| crystal | space group | system | theory | remark | result |
|---|---|---|---|---|---|
| Li<sub>6</sub>PO<sub>5</sub>I | F-43m, #216 | - | DFT (PBEsol) | - | volume 11.4 Å³ per atom |
| MgZn3Sn4As8 | P1 | - | DFT (PBEsol) | - | bulk modulus 58 GPa |
| Hg<sub>4</sub>MgSeTe<sub>4</sub> | R3m, #160 | - | PET-OMAD-S (machine-learned potential) | - | elastic constant C44 8.77 GPa; Poisson's ratio (Hill average) 0.384; longitudinal speed of sound in a polycrystal 2.802 km/s; transverse speed of sound in a polycrystal 1.216 km/s; elastic Debye temperature 127.3 K |
| Ta<sub>4</sub>Mo | P-1, #2 | - | DFT-LDA | - | density of states within about 0.4 eV of the Fermi level 1.032 states/eV per atom |
| Zr<sub>4</sub>Mo | I4/m, #87 | - | PET-OMAD-S (machine-learned potential) | - | formation energy -0.03 eV per atom |
| BaCaIr<sub>2</sub>Ge<sub>6</sub> | Amm2, #38 | 12 GPa | HSEsol+SOC | - | density of states within about 0.2 eV of the Fermi level 0.293 states/eV per atom |
| Ba<sub>5</sub>Te<sub>3</sub>SSe | Cm, #8 | - | r2SCAN meta-GGA | doubtful | electron effective mass 0.41 electron masses |
| Cd<sub>5</sub>OS<sub>4</sub> | I-4m2, #119 | - | BLYP | doubtful: it includes the strain energy of another functional's geometry | formation energy -0.85 eV per atom |
| Sc<sub>4</sub>Se<sub>3</sub>STe<sub>2</sub> | C2, #5 | keeping the Y<sub>4</sub>Se<sub>3</sub>STe<sub>2</sub> lattice | HSE06 hybrid DFT | - | calculated band gap 2.16 eV |
| CsAuH2 | R-3m | - | PET-MAD-S 1.6 (machine-learned potential) | doubtful: it relaxed to a cell whose proportions differ from the given one's by over 8% | volume 27.3 Å³ per atom |
| TaNb<sub>3</sub>W<sub>2</sub>Zn<sub>2</sub> | I4mm, #107 | - | DFT (PBEsol) | - | longitudinal speed of sound in a polycrystal 5.099 km/s; transverse speed of sound in a polycrystal 2.699 km/s; elastic Debye temperature 355.6 K |
| CaRhSn | P4/nmm | - | HISS | - | volume 23.1 Å³ per atom |